LDA predicts that neutral Vac_Al (next to 8 Al, 1 Nb and 3 Ti) in Al6NbTi (space group C2/m) (24 atoms per supercell, pure elements as reference) (remark: doubtful: it includes the strain energy of another functional's geometry) has a formation energy of 2.89 eV. GGA-PBEsol predicts that a neutral Si vacancy (next to 4 Si and 4 Zr) in ZrSi2 (space group Cmcm) (54-atom cell, Si-rich) has a formation energy of 1.71 eV. GGA-PBEsol predicts that neutral Vac_N (site 1 of 4) in Hf8N5 (space group P-4m2) (26-atom cell, Hf-rich growth conditions) has a formation energy of 0.13 eV. GGA-PBE predicts that neutral H_i in Sn2GeSi5 (space group Pmm2) (32 atoms per supercell, pure elements as reference) (remark: doubtful: it includes the strain energy of another functional's geometry) has a formation energy of 1.46 eV. GGA-PBEsol predicts that neutral As_Ir in NiIrAs (space group P4/nmm) (24 atoms per supercell, pure elements as reference) has a formation energy of 1.57 eV. r2SCAN+rVV10 predicts that neutral Vac_Te (next to 3 Sb) in GeSb2Te4 (space group R3m) (28 atoms per supercell, pure elements as reference) has a formation energy of 1.62 eV. SevenNet-l3i5 (machine-learned potential) predicts that neutral Vac_Ta in NbTaLiNaO6 (space group R3) (40 atoms per supercell, pure elements as reference) has a formation energy of 16.20 eV. MACE-MPA-0 (machine-learned potential) predicts that neutral Si_Co (site 2 of 2) in NiCo3Si8 (space group I4/mmm) (24 atoms per supercell, pure elements as reference) has a formation energy of 3.19 eV.